Computed values

Crystal; Space group; System; Method; Remark; Surface energy [J m⁻²]
MnV; Pm-3m; (110) surface, 8.0 Å film; PBEsol; doubtful; 3.5